## the reaction CH3CH(CH3)OH* → CH3CH(CH3)O* + H* on Ru(0001) precovered with 2.5 acac per nm², 1.59 nm² cell, acac: acetylacetonate
harmonic transition-state theory on r2SCAN+rVV10//rev-vdW-DF2 results
remark: the same calculation in rev-vdW-DF2 missed its lab check on clean surfaces' barriers; the barrier may be too high, as the path starts above the reactants' lowest state; may be too fast, as any rise to the separated fragments isn't counted
base-10 logarithm of the forward reaction rate constant in s⁻¹ at 200 °C: 7.1
base-10 logarithm of the forward reaction rate constant in s⁻¹ at 300 °C: 8.2
base-10 logarithm of the forward reaction rate constant in s⁻¹ at 400 °C: 9.0

## dissociation of adsorbed (CH₃)₃CNH₂ into adsorbed CH₃C(CH₂)(CH₃)NH₂ and H on F-precovered Rh(111) (9.9 F atoms per nm²), A = 1.01 nm²
harmonic transition-state theory on optB88-vdW//rev-vdW-DF2 results
remark: the same calculation in rev-vdW-DF2 missed its lab check on clean surfaces' barriers; may be too fast, as any rise to the separated fragments isn't counted
base-10 logarithm of the forward reaction rate constant in s⁻¹ at 200 °C: 6.7
base-10 logarithm of the forward reaction rate constant in s⁻¹ at 300 °C: 7.7
base-10 logarithm of the forward reaction rate constant in s⁻¹ at 400 °C: 8.5